Simulation summary

We ran r2SCAN+rVV10 on a free-standing (001) film of 6 cation layers cut from polar orthorhombic (Pca21) ZrO2 (polar axis c, with 1 × (F⁻ added on the positive face and H⁺ added on the negative face) per 27 Å² cell) (remark: not checked against measurements) and found that its layer-resolved ECoN, cation layer 1 from the positive (P+) polar surface is 5.4, its layer-resolved ECoN, cation layer 2 from the positive (P+) polar surface is 6.9, its layer-resolved ECoN, cation layer 3 from the positive (P+) polar surface is 6.8, its layer-resolved ECoN, cation layer 4 from the positive (P+) polar surface is 6.8, its layer-resolved ECoN, cation layer 5 from the positive (P+) polar surface is 6.6 and its layer-resolved ECoN, cation layer 6 from the positive (P+) polar surface is 5.7.